Simulation summary

We ran RPBE on rescaled r²SCAN geometries on a freestanding 2.29-nm-diameter nanowire oriented along the [110] direction of Ag (metallic silver) in Fm-3m (69 atoms per repeat) and found that its N(E_F) is 0.338 states/(eV atom). We ran r2SCAN on a freestanding 2.4 nm (111) film of Al2 Sc1 in Fd-3m (21 atomic layers, both faces Al-terminated and cut 1.64 Å above the next Sc layer) and found that its N(E_F) is 0.570 states/(eV atom). When a freestanding 0.59 nm (001) film of TaAs (tantalum monoarsenide) in I4_1md (4 atomic layers, unlike faces with the top one Ta-terminated, with 8.4 F atoms/nm² adsorbed in an ordered layer on the top face) is calculated with PBEsol + non-self-consistent spin-orbit coupling on rescaled r²SCAN geometries, the Fermi-level DOS normalized per conductor atom is 0.617 states/(eV atom). We ran r²SCAN on PBEsol geometries on randomly placed Ti atoms on Al sites in CuAl2 in I4/mcm (2.9 per 100 lattice sites, or 4% of the Al sites) and found that its N(E_F) is 0.33 states/(eV atom). When a free-standing 0.68 nm thick (112) film of NbAs in I41md (6 atomic layers, unlike faces with the top one Nb-terminated, with 3.2 N atoms/nm² adsorbed in an ordered layer on the top face) is calculated with RPBE on rescaled r²SCAN geometries (remark: functionals differ widely on its moments), the Fermi-level DOS normalized per conductor atom is 0.807 states/(eV atom). When a freestanding 0.65 nm (0001) film of Os (osmium) in P6_3/mmc (3 atomic layers, with 7.7 F atoms/nm² adsorbed in an ordered layer on the top face) is calculated with PBEsol + non-self-consistent spin-orbit coupling on rescaled r²SCAN geometries, the Fermi-level DOS normalized per conductor atom is 0.565 states/(eV atom). We ran r2SCAN on a free-standing 0.59 nm diameter [100] nanowire of ZrSi2 in Cmcm (6 atoms per repeat, as Zr2Si4) (remark: magnetic here, unlike the bulk, perhaps spuriously) and found that its N(E_F) is 0.262 states/(eV atom). When a freestanding 2.84 nm (10-10) film of Al3 Ni2 in P-3m1 (25 atomic layers, both faces Al-terminated) is calculated with RPBE on rescaled r²SCAN geometries, the N(E_F) is 0.293 states/(eV atom). When a freestanding 0.64 nm (110) film of AuAl2 (gold dialuminide) in Fm-3m (3 atomic layers) is calculated with PBEsol + non-self-consistent spin-orbit coupling on rescaled r²SCAN geometries, the N(E_F) is 0.448 states/(eV atom). When random substitution of molybdenum by arsenic in Mo (molybdenum) in Im-3m (3.0 per 100 lattice sites) is calculated with r²SCAN on PBEsol geometries, the N(E_F) is 0.53 states/(eV atom). We ran PBEsol on a random distribution of interstitial oxygen in RhSi (rhodium monosilicide) in Pnma (12.0 per 100 lattice sites) (remark: a cell changed shape, which a film might not allow) and found that its N(E_F) is 0.33 states/(eV atom). When a free-standing 2.88 nm thick (001) film of Al3Hf in I4/mmm (D022 structure, 13 atomic layers, both faces Al-terminated) is calculated with r2SCAN, the N(E_F) is 0.319 states/(eV atom). We ran PBEsol on rescaled r²SCAN geometries on a freestanding 0.56-nm-diameter nanowire oriented along the [110] direction of Al3Zr (zirconium trialuminide) in I4/mmm (D023 structure, 8 atoms per repeat, as Al6Zr2) (remark: partly reconstructed from the ideal cut) and found that its N(E_F) is 0.940 states/(eV atom). When antisite mixing between the sublattices of Co2Si (dicobalt silicide) in Pnma (long-range order parameter 0.74, where 1 is ordered and 0 random, begun with parallel moments) is calculated with PBEsol (remark: any ferromagnetism of this host is weak, and may not be real), the N(E_F) is 0.82 states/(eV atom) and the E − E_perfect per atom is 0.135 eV/atom. When random substitution of tungsten by zirconium in W (wolfram) in Im-3m (12.0 per 100 lattice sites) is calculated with r²SCAN on PBEsol geometries, the N(E_F) is 0.38 states/(eV atom). We ran r2SCAN on a free-standing 0.65 nm thick (11-20) film of MoP in P-6m2 (4 atomic layers, with 5.6 H atoms/nm² adsorbed in an ordered layer on the top face) (remark: magnetic here, unlike the bulk, perhaps spuriously; functionals differ widely on its moments) and found that its Fermi-level DOS normalized per conductor atom is 0.471 states/(eV atom). We ran r²SCAN on PBEsol geometries on Ni30Al45O25 as a non-crystalline solid (melt-quenched) (remark: its elements have begun to separate, so it may depend on the cell's size; a learned potential made the glass) and found that its DOS at the Fermi level is 0.28 states/(eV atom). When vacancies created by randomly removing Si atoms in TiSi (titanium monosilicide) in Pnma (3.1 per 100 lattice sites, or 6% of the Si sites, begun with parallel moments) is calculated with r²SCAN on PBEsol geometries (remark: this functional tends to overestimate metals' moments; relaxed without spin), the N(E_F) is 0.47 states/(eV atom). When a free-standing 0.8 nm thick (010) film of Ru2Si in Pnma (4 atomic layers) is calculated with RPBE on rescaled r²SCAN geometries, the N(E_F) is 0.596 states/(eV atom). When a free-standing 0.39 nm thick (001) film of W2N in I41/amd (6 atomic layers, both faces W-terminated and cut 0.14 Å above the next N layer) is calculated with PBEsol + non-self-consistent spin-orbit coupling on rescaled r²SCAN geometries, the N(E_F) is 0.429 states/(eV atom). When random substitution of iridium by niobium in Ir (iridium) in Fm-3m (2.9 per 100 lattice sites) is calculated with r²SCAN on PBEsol geometries, the N(E_F) is 0.83 states/(eV atom). When random substitution of aluminum by zirconium in NiAl (nickel monoaluminide) in Pm-3m (6.1 per 100 lattice sites, or 12% of the Al sites) is calculated with PBEsol, the N(E_F) is 0.43 states/(eV atom). When random substitution of lutetium by silicon in LuSi (lutetium monosilicide) in Cmcm (6.2 per 100 lattice sites, or 12% of the Lu sites) is calculated with r²SCAN on PBEsol geometries (remark: many defects may have changed form on relaxing), the N(E_F) is 0.42 states/(eV atom). We ran PBEsol on rescaled r²SCAN geometries on a freestanding 1.82 nm (001) film of HfSi2 (hafnium disilicide) in Cmcm (10 atomic layers) and found that its N(E_F) is 0.259 states/(eV atom). When a freestanding 1.47-nm-diameter nanowire oriented along the [100] direction of TiSi2 (titanium disilicide) in Cmcm (42 atoms per repeat, as Ti14Si28) is calculated with RPBE on rescaled r²SCAN geometries (remark: functionals differ widely on its moments; its moments gain little, and may vanish with more k-points), the N(E_F) is 0.594 states/(eV atom). We ran PBEsol on W48Si12C40 as a non-crystalline solid (melt-quenched) (remark: some light atoms bonded to each other; a learned potential made the glass) and found that its DOS at the Fermi level is 0.40 states/(eV atom). We ran r2SCAN on a freestanding 1.19 nm (101) film of MoSi2 (moly disilicide) in I4/mmm (12 atomic layers, both faces Si-terminated and cut 0.99 Å above the next Mo layer, with 7.4 N atoms/nm² adsorbed in an ordered layer on the top face) (remark: partly reconstructed from the ideal cut) and found that its Fermi-level DOS normalized per conductor atom is 0.397 states/(eV atom). When random substitution of aluminum by copper in Al3Sc (scandium trialuminide) in Pm-3m (2.9 per 100 lattice sites, or 4% of the Al sites) is calculated with r²SCAN on PBEsol geometries, the N(E_F) is 0.30 states/(eV atom). We ran LDA on PBEsol geometries on amorphous Ru24Mo36N40 (melt-quenched) (remark: a learned potential made the glass) and found that its DOS at the Fermi level is 0.56 states/(eV atom). When random substitution of iridium by tungsten in Al1 Ir1 in Pm-3m (6.1 per 100 lattice sites, or 12% of the Ir sites) is calculated with LDA on PBEsol geometries, the N(E_F) is 0.25 states/(eV atom). When amorphous CoSi (melt-quenched, begun with parallel moments) is calculated with r²SCAN on PBEsol geometries (remark: this functional tends to overestimate metals' moments; a learned potential made the glass), the DOS at the Fermi level is 0.38 states/(eV atom) and the energy above the P213 crystal is 0.268 eV/atom. We ran RPBE on rescaled r²SCAN geometries on a free-standing 0.39 nm thick (111) film of TaC in Fm-3m (3 atomic layers, both faces Ta-terminated) and found that its N(E_F) is 0.917 states/(eV atom).